NiSi (Pnma), Br migration by the interstitial mechanism, at rest Br takes a site of Si and pushes that atom out by PBEsol on rescaled r2SCAN geometries (remark: not checked against measurements; the small cell strains the interstitial, raising its energy; the small cell strains the saddle, raising its energy; reaching this path from the most stable site may cost more) -> migration barrier for diffusion along [010] (without zero-point energy) 2.06 eV, migration barrier for diffusion along [010] (with zero-point energy from r2SCAN) 2.06 eV
dinickel silicide (Pnma, No. 62), diffusion of interstitial Br, in its equilibrium configuration Br kicks out a host Si atom and occupies its site by r2SCAN+rVV10 on rescaled r2SCAN geometries (remark: not checked against measurements; the whole cell distorts with the interstitial, so it may depend much on the cell's size; the small cell strains the interstitial, raising its energy; the small cell strains the saddle, raising its energy; the whole cell distorts at a saddle, so it may depend much on the cell's size; an unconverged hop may be higher; a lower path may have been missed) -> migration barrier for diffusion along [010] (without zero-point energy) 0.88 eV, migration barrier for diffusion along [010] (with zero-point energy from r2SCAN) 0.87 eV